Computed values

PtNiO2 (#166) | DFT-HSE06 (remark: not the ground state) | theoretical band gap 0.00 eV
InGa5P4As2 (#8), neutral missing Ga atom (site 3 of 5), 36 atoms/cell | DFT-r2SCAN | mean outward shift of the defect site's first shell of neighbours -0.134 Å | largest shift of a host atom 0.220 Å
GeSiO4 (#14) | rigid-ion Morse (force field) | volume 8.9 Å³ per atom
tetragonal GdNbO4 (001) surface, thickness t = 11.0 Å | HSEsol | net magnetic moment 1.17 μB per atom
KCuFCl2 (100) surface (#140), thickness t = 7.0 Å | DFT-PBEsol | work function 6.47 eV
SrZrO3 (#15) | HSE12 | theoretical band gap 6.24 eV
TiAl3-type Pd3In, substitutional Lu impurity at the Pd site (site 1 of 2), 1 in every 24 substituted | DFT-HSE06 | density of states within about 0.4 eV of the Fermi level 0.265 states/eV per atom
Mo2IrNiGe2 (001) surface (#115), thickness t = 6.3 Å | DFT-PBEsol | density of states within about 0.2 eV of the Fermi level 0.959 states/eV per atom | spin polarisation near the Fermi level 22.69 % | largest spin moment on one atom 0.721 μB
VIr6Rh (#123), substitutional Ta impurity at the vanadium site, 1 in every 4 substituted | DFT-PBEsol | density of states within about 0.4 eV of the Fermi level 0.921 states/eV per atom
Pt2CuGa (#139), neutral missing Pt atom, 32-site supercell, all Δμ = 0 relative to the elemental phases | PET-MAD-S 1.6 (machine-learned potential) | formation energy 1.52 eV
Mg14SiSb (#187), neutral missing Mg atom (next to 12 Mg), 32 atoms/cell | DFT-PBEsol | density of states within about 0.4 eV of the Fermi level 0.395 states/eV per atom
Bi2O2S (#58) | DFT-HSE06 | theoretical smallest direct gap 2.102 eV
MgCuAs (#62), neutral missing Mg atom (9-fold site), 48-site supercell, all Δμ = 0 relative to the elemental phases | DFT-HSE06 (remark: doubtful: it includes the strain energy of another functional's geometry) | formation energy 1.64 eV
NaO2Br (P21/c) | DFT-HSE06 | volume 18.0 Å³ per atom
Ga2AlN3 (#156), substitutional C impurity at the N site (site 2 of 6), 16.7% C doping | MS2 (remark: doubtful) | net spin moment of the cell 0.235 μB | largest spin moment on one atom 0.072 μB
Ir3Sn (#123) | r2SCAN-L | theoretical band gap 0.00 eV